First-principles data

| compound | space group | theory | result |
|---|---|---|---|
| Y2Ni3AuSi4 | P-4m2 | r2SCAN | field gradient Vzz (Au) -5.85 ×10²¹ V/m²; field gradient's asymmetry (Au) 0.00; quadrupole coupling size (Au) 77.4 MHz; highest NQR line (Au) 38.7 MHz |
| Ba2Au2Bi3 | C2/m | r2SCAN+rVV10 | field gradient Vzz (Au) 5.64 ×10²¹ V/m²; field gradient's asymmetry (Au) 0.09 |